With DFT-PBEsol, we obtain for WIr5Al4 [P4/mmm, no. 123] an elastic stiffness constant C33 of 302.3 GPa, an elastic stiffness constant C44 of 166.9 GPa, a Voigt-Reuss-Hill Poisson ratio ν_VRH of 0.284, a polycrystalline P-wave velocity of 5.378 km s⁻¹, a polycrystalline transverse sound velocity of 2.955 km s⁻¹ and a Debye temperature derived from elastic moduli of 410.6 K.
With DFT-PBEsol, we obtain for Na3Ba3AsSb2 [P-62m, no. 189] a CBM effective mass of 0.21 m_e.
Calculations on AgSnGaF6 [P312] (at 5 GPa) with DD-r2SCANH yield a calculated band gap of 5.33 eV.
With DFT-PBEsol, we obtain for Be3PbS3Se [P3m1, no. 156] (remark: doubtful: the gap is so narrow that the bands may be crossed or inverted) a calculated band gap of 0.10 eV.
Calculations on TaNb3V4Al4 [Pmm2] (+1% biaxial strain in the (001) plane) with r2SCAN+SOC yield a V/N of 15.7 Å³ per atom.
Calculations on Ga2Al4P3Sb3 [P3m1] with DFT (r2SCAN) yield a theoretical density of 3.949 g cm⁻³, a mean nearest-neighbor separation of 2.465 Å, a cell length a of 4.102 Å, a c-axis length of 20.36 Å and a ⟨dNN⟩ (Sb site, 4-fold coordination) of 2.603 Å.
Calculations on Sc2TiN2 [Immm] with r2SCAN+rVV10 yield a formation energy of -1.72 eV per atom.
Calculations on LaNiZnGa2 [I-4m2, no. 119] with optB88-vdW yield a density of states N(E) averaged over approximately EF ± 0.2 eV of 0.791 states/eV per atom.
With hybrid DFT (HSE06), we obtain for W2B [I4/mcm, no. 140] (+1.5% biaxial strain parallel to (110), zero out-of-plane strain) a density of states N(E) averaged over approximately EF ± 0.2 eV of 0.439 states/eV per atom.
With GFN1-xTB (tight binding), we obtain for ordered Ga0.2Al0.8As0.8Sb0.2 [I-4m2, no. 119] (remark: without LO-TO splitting) a highest phonon wavenumber at q = 0 (without LO–TO splitting) of 379 cm-1.
Calculations on ordered Zr0.5Ti2.5Sn [I4/mmm, no. 139] with OFR2 yield a density of states N(E) averaged over approximately EF ± 0.4 eV of 1.362 states/eV per atom.
Calculations on MgCN2 [R-3m, no. 166] (under biaxial strain of +2.25% in the (0001) plane) with SevenNet-0 (machine-learned potential) yield an E_strain of 4.433 meV per atom and a mean biaxial stress (tension positive) of 2.749 GPa.
With DFT-PBEsol, we obtain for TaSi4C5 [Cm, no. 8] (remark: without LO-TO splitting) a highest phonon wavenumber at q = 0 (without LO–TO splitting) of 1040 cm-1.
With DFT-PBEsol, we obtain for Li2RbPSe3S [Cm] a polycrystalline P-wave velocity of 3.557 km s⁻¹, a polycrystalline transverse sound velocity of 1.947 km s⁻¹ and a Debye temperature derived from elastic moduli of 223.2 K.
Calculations on ordered Zr0.5Ti0.5Si [Amm2, no. 38] with DFT (r2SCAN) yield a V/N of 16.3 Å³ per atom.
With PET-OMat-S (machine-learned potential), we obtain for ordered AlP0.6Sb0.4 [R3m, no. 160] (under biaxial strain of -3% in the (10-10) plane) a frequency of the lowest Γ-point optical mode (negative values denote imaginary frequencies) of 31.51 cm-1.